Computed values

Crystal  Symmetry  Theory  Result
orthorhombic Ca2MoO4  Pbca  r2SCAN  AFM ordering temperature (TN) 61 K; T_ord (mean field) 90 K; paramagnetic Curie temperature θp -19 K; spin-wave bandwidth 32 meV; maximum magnon propagation speed 12 km/s; lowest magnon velocity 2.4 km/s
tetragonal ScHfFeRh  P4mm  r2SCAN  AFM ordering temperature (TN) 143 K; T_ord (mean field) 195 K; paramagnetic Curie temperature θp 143 K; spin-wave bandwidth 212 meV
tetragonal BaCoRhAs2  I-4m2  r2SCAN  AFM ordering temperature (TN) 359 K; paramagnetic Curie temperature θp 48 K
monoclinic MnPtS4  C2/m  r2SCAN  AFM ordering temperature (TN) 108 K; T_ord (mean field) 181 K; paramagnetic Curie temperature θp -10 K; spin-wave bandwidth 53 meV; lowest magnon velocity 3.1 km/s
orthorhombic VPd2  Immm  r2SCAN  AFM ordering temperature (TN) 354 K; lowest magnon velocity 45 km/s
monoclinic MnNiAs4  P2/m  r2SCAN  AFM ordering temperature (TN) 276 K; T_ord (mean field) 348 K; paramagnetic Curie temperature θp 38 K; spin-wave bandwidth 97 meV; maximum magnon propagation speed 26 km/s; lowest magnon velocity 19 km/s
orthorhombic Ca2FeN2  Pnma  r2SCAN  AFM ordering temperature (TN) 181 K
GdBi2O4I  P4/mmm  r2SCAN  AFM ordering temperature (TN) 0.29 K